DFT results

At the r²SCAN level, W-site Si in amorphous W4N (mean over sites) (remark: not checked against measurements; a learned potential made the glass; sites were chosen for an easy hop of the host's atom) shows a vacancy binding energy, Eb, with a neighbouring W vacancy (positive if attractive) of 0.11 eV, an energy barrier for hopping into an adjacent W vacancy of 0.59 eV and a Q − Q_self for the vacancy hop, with W as the self-diffusing atom (barrier difference less binding) of -0.33 eV.

At the PBEsol on r²SCAN geometries level, Na on W's site in amorphous W4N (mean over sites) (remark: not checked against measurements; a learned potential made the glass; some hops differ from the host atom's; only 1 site gave a value; sites were chosen for an easy hop of the host's atom) shows a vacancy binding energy, Eb, with a neighbouring W vacancy (positive if attractive) of 1.50 eV.